Crystal; Symmetry; Case; Method; Remark; Result
RhCo; Pm-3m; -; GGA-PBEsol; doubtful; formation energy 0.22 eV/atom
monoclinic Ba₄Y₂ScAlSe₁₀; Cm; -; r²SCAN; -; formation energy -2.12 eV/atom
rhombohedral zinc germanium nitride; R3m; -; GGA-PBEsol; -; "density 5.980 g/cm³; mean distance to the nearest neighbour 1.873 Å; lattice constant a 3.183 Å; lattice constant c 15.76 Å; mean distance from the Ge site to its first shell of neighbours 1.780 Å"
Ba2SrTi3O9; Cmmm; -1% biaxial strain in the (001) plane; r²SCAN; -; volume 12.4 Å³/atom
trigonal In₈N₅P₃; P3m1; (0001)-plane biaxial strain: -3%; GGA-PBE; -; "energy relative to the unstrained cell 18.65 meV/atom; mean in-plane stress, positive in tension -5.223 GPa"
orthorhombic nickel monosilicide; Pnma; (001)-plane biaxial strain: +1%; GGA-PBEsol; -; "density of states within about 0.2 eV of the Fermi level 0.256 states/eV per atom; energy relative to the unstrained cell 2.188 meV/atom; mean in-plane stress, positive in tension 2.939 GPa"
hexagonal sodium lithium sulfide Na₃LiS₄; P-6m2; under uniaxial strain of -3% in the [0001] direction, other dimensions fixed; GGA-PBEsol; without LO-TO splitting; highest zone-center phonon 472 cm-1
Au3In2Sn3; Pm; -; GGA-PBE; -; density of states within about 0.2 eV of the Fermi level 0.431 states/eV per atom